Calculated properties

| Crystal | Case | Functional | Remark | Result |
|---|---|---|---|---|
| fluorinated anatase TiO2(101), with 5.2 terminal F and 5.2 bridging F per nm², after adsorbing 1.7 HF per nm² | 1.16 nm² supercell | r²SCAN+rVV10 | a rebuilt layer, which a real surface needn't reach | mean Bader charge before the modification, lifted surface Ti bonded to 1 F of the added atoms 2.42 e; mean q_Bader(Ti) after modification, lifted surface Ti bonded to 1 added F atoms 2.51 e; mean length of the intact back bonds to F, O before the modification (lifted surface Ti bonded to 1 F of the added atoms) 1.979 Å; mean length of the intact back bonds to F, O after the modification (lifted surface Ti bonded to 1 F of the added atoms) 2.061 Å |
| (11-20) face of 4H-SiC, initially bare, after adsorbing 14.9 HF per square nanometre | 1.07 nm² supercell | r²SCAN+rVV10 | a rebuilt layer, which a real surface needn't reach | average Bader charge, before surface modification, on surface C atoms that receive 1 added H -2.82 e; final-state mean Bader charge of surface carbon bonded to 1 added H -2.24 e; mean interatomic distance, prior to modification, along the C–Si back bonds that stay intact, for surface C binding 1 added H 1.849 Å; mean bond distance from surface C carrying 1 added H to its back-bonded Si neighbors, intact bonds, after modification 1.863 Å |